DFT results

When Sb49Se42As9 glass is calculated with r²SCAN (remark: a learned potential made the glass), the dielectric constant κ (static) is 31.1. When Al0.93Si0.07O0.78N0.5 glass is calculated with r²SCAN (remark: a learned potential made the glass), the dielectric constant κ (static) is 8.86.